Computed values

Formula & Symmetry & Theory & Calculated bandgap energy [eV] \\
\hline
SrCa3Cu & Pm-3m & DFT-LDA & 0.00 \\